Compound, Space group, Case, Method, Remark, Result
Co_i in amorphous GeSe, -, "charge state 0, ground-state site in each structural model, averaged over models", DFT-r2SCAN, this method missed its lab check; a learned potential made the glass; an electronic state is unsure, minimum interatomic distance to Co 2.29 Å
"initially bare α-Al2O3(1-102), after replacing 8.2 O per nm² by 2 F each", -, "reaction O(surface) + 2 HF(g) → 2 F(surface) + H2O(g), 1.22 nm² cell", RPBE//r²SCAN+rVV10, "not checked against measurements; a rebuilt layer, which a real surface needn't reach", "cumulative average reaction energy up to this coverage, starting from zero -1.80 eV; mean ΔE_rxn from 6.6 nm⁻² up to this coverage -1.74 eV"
monoclinic ZrO2, P21/c, "N on O's site next to Y on Zr's site, charge +3, at a 3-fold site of O, C1 symmetry, local vibrational mode: the highest of 2", DFT-r2SCAN, "its lab check passed, but had no case like this", ω_harm 1122 cm-1; harmonic frequency ω with nitrogen-15 substituted for the defect's nitrogen-14 atom 1099 cm-1
amorphous Ga-Zn oxide (Ga:Zn = 5:1), -, "O atom (bonded to 2 Ga and 1 Zn; 3.17 Å from the defect) at an O vacancy (charge 0; the missing O was bonded to 2 Ga and 1 Zn; nearest metals Ga at 1.3 Å, Zn at 1.8 Å, Ga at 2.4 Å, Ga at 2.9 Å and Zn at 3.5 Å)", DFT-r2SCAN, such values missed their lab check; a learned potential made the glass, ¹⁷O quadrupole coupling C_Q (eQV_zz/h) 4.86 MHz; EFG asymmetry parameter η 0.35
reaction chd* → cyclo[CH2CHCHCHCHCH]* + H* on Ru(0001) precovered with 5.9 Cl per nm², -, "1.02 nm² cell, chd: 1,3-cyclohexadiene", harmonic transition-state theory on optB88-vdW//rev-vdW-DF2, the same calculation in rev-vdW-DF2 missed its lab check on clean surfaces' barriers; any barrier to entering the layer is left out, "common logarithm of the reaction probability per surface collision from the gas phase at 300 °C, layer blocking not included 0.0"
tantalum nitride, "P-62m, #189", Sn in an interstitial position, RPBE on r²SCAN geometries, not checked against measurements; may not be converged with the cell's size; it pushes an atom of N off its site, solution energy of Sn relative to bulk Sn 10.96 eV
rhombohedral LaAlO3, R-3c, "Cu on Al's site, net spin 1 μB at charge -1 and 0 μB at charge -2", DFT-r2SCAN, such values missed their lab check, "reorganization energy in charge state -1, from the optimized geometry of charge state -2 1.04 eV; HR factor, q = -1, starting at the q = -2 geometry 26; effective phonon frequency ħΩ for charge state -1 in the -1/-2 configuration coordinate diagram 33 meV; reorganization energy in charge state -2, from the optimized geometry of charge state -1 0.96 eV; HR factor, q = -2, starting at the q = -1 geometry 25; effective phonon frequency ħΩ for charge state -2 in the -1/-2 configuration coordinate diagram 31 meV"
free film of layered hexagonal (P63/mmc) ZnO, -, "bare, from bulk and surface energies alone", LDA on r²SCAN+rVV10 geometries, the same calculation in r2SCAN+rVV10 missed its lab check; rough under about 2 nm, thickness below which it is more stable than the wurtzite (P63mc) phase (at that phase's density) 1.2 nm
H/Si(100)-(2×1) with one H at each end of every dimer, -, "reaction Si-H* + SiMe3(NHSiMe3) → Si-NHSiMe3* + SiHMe3 (ligand's swap with surface hydrogen), 1.18 nm² supercell", rev-vdW-DF2//r²SCAN+rVV10, not checked against measurements, adsorption energy E_ads of the reactant (negative = exothermic) -0.52 eV; reaction energy with reactants and products at infinite separation -0.07 eV; relative energy of the adsorbed product state before desorption (separated reactants = 0) -0.48 eV; ΔE_des (gaseous product) 0.41 eV
titanium disilicide, "Cmcm, #63", "Re impurity, chemical potentials bounded by the elemental phases or spontaneous vacancy formation, competing compounds not considered", PBEsol on r²SCAN geometries, not checked against measurements, "equilibrium interstitial diffusion activation energy Q in the Ti-rich limit, measured from its lowest-energy site 5.53 eV; equilibrium interstitial diffusion activation energy Q in the Si-rich limit, measured from its lowest-energy site 5.64 eV"
Si2N2O, Cmc21, "B on Si's site next to P on Si's site, in its lowest form at each charge", DD-r²SCAN, the supercell may bias an open shell's anisotropy; not checked against measurements, "sensitivity of the defect formation energy to biaxial tensile strain in the (001) plane, charge state +1, electron chemical potential at the VBM 295 meV/%; dE_f/dε (uniaxial stress ∥ [100], tensile ε > 0, q = +1, E_F = E_VBM) 134 meV/%"
amorphous oxide of In and Zn in the atomic ratio 1:5, -, "Zn atom (bonded to 4 O; 3.69 Å from the defect) at interstitial H (charge -1; as H on metal; nearest metals Zn at 1.7 Å, Zn at 1.7 Å, Zn at 2.9 Å, Zn at 3.1 Å and Zn at 3.2 Å)", LAK on r²SCAN geometries, "such values missed their lab check; a learned potential made the glass; usually not the lowest form at this charge; the sign means little, as η is near 1", ⁶⁷Zn quadrupolar coupling constant C_Q 16.3 MHz
surface reaction RuF5* → RuF4* + F* on the (110) face of CsCl-type RuSi with mixed Ru–Si termination and 16.5 preadsorbed Ru per nm², -, surface cell area 0.97 nm², harmonic transition-state theory on r²SCAN+rVV10//rev-vdW-DF2, "the same calculation in rev-vdW-DF2 missed its lab check on clean surfaces' barriers; the program warned about an electronic state; it may split as it lands; may be too fast, as any rise to the separated fragments isn't counted", log10 of the forward rate constant in s⁻¹ at 200 °C 9.4; log10 of the forward rate constant in s⁻¹ at 300 °C 10.1; log10 of the forward rate constant in s⁻¹ at 400 °C 10.7
tungsten disilicide, "I4/mmm, #139", "vacancy-mediated Pd diffusion, replacing silicon, with a silicon-site vacancy as its partner", DFT-r2SCAN, this method missed its lab check; may not be converged with the cell's size, diffusion activation energy at constant vacancy concentration 0.93 eV
V_N–F pair near the Si3N4/Al0.25Ga0.75N heterointerface on the polar faces, -, "Al0.25Ga0.75N side of interface 1 with Si3N4 (Al0.25Ga0.75N(0001), metal polarity), distance 3.9 Å", DFT-HSE06, one site in one model; a metastable level; this method missed its lab check, (+2/+1) charge transition level above the VBM of Al0.25Ga0.75N 2.86 eV; (+1/0) charge transition level above the VBM of Al0.25Ga0.75N 2.47 eV
wurtzite aluminum nitride, "P6_3mc, #186", "defect pair of a B atom occupying an Al lattice site and a B atom occupying an Al lattice site, charge -1, spin 1/2, about C1 symmetry, nucleus: B with 3 N at 1.58 to 1.59 Å, part of the defect and with the most spin", DFT-HSE06, this charge is never the stable one; in a test radical the isotropic part was over 25% off the all-electron value, a_iso(¹¹B) 94.4 MHz; axial part b of the boron-11 hyperfine tensor (where A∥ = a + 2b) 32.8 MHz